[MEAM (force field)] Ag2 Cu7 in #139, (110) surface, t_film = 3.9 Å: surface energy = 1.17 J/m2
[PBEsol] Bi2 O10 Se3 in #15, substitutional phosphorus impurity at the selenium site (3-fold site), sublattice concentration 1/6: net spin moment of the cell = 1 μB, largest spin moment on one atom = 0.184 μB
[PET-OMat-S (machine-learned potential)] Fe1 Ir4 Ru4 in #139 (remark: without LO-TO splitting): top optical phonon = 227 cm-1
[AM05] In3GaBi4 in P-43m: density of states within about 0.4 eV of the Fermi level = 0.465 states/eV per atom
[rSCAN] Cs4 S1 Se2 Te3 in #1 (remark: doubtful: it includes the strain energy of another functional's geometry): energy of formation = -0.87 eV/atom
[HSE06] C1 Hf3 Si1 in #63, (110) surface, t_film = 13.0 Å: work function = 3.59 eV
[MACE-MPA-0 (machine-learned potential)] Al1 Co1 Cu1 Ni1 in #216, (110) surface, t_film = 7.9 Å: surface energy = 1.86 J/m2
[PBEsol] Ca2 Se3 Si1 Te1 in #38: volume = 27.5 Å³/atom
[r2SCAN] RbLiCdS2 in C2/m, (010) surface, 4.2 Å film: ionization energy = 5.01 eV
[HSE06] S1 Sb2 Sc3 in #164, (11-20) surface, t_film = 3.9 Å (remark: doubtful: it includes the strain energy of another functional's geometry): surface energy = 0.85 J/m2
[HSE06] MgAl2Se4 in I-42m: elastic constant C44 = 22.24 GPa, Poisson's ratio (Hill average) = 0.283
[PBEsol] Ga2V2O7 in C2/m (remark: without LO-TO splitting): top optical phonon = 816 cm-1